Simulation summary

We ran HISS on HfZr5Rh4Cu2 (I4mm) (+4.5% biaxial strain in the (110) plane, other dimensions held) and found that its calculated VBM–CBM gap is 0.00 eV.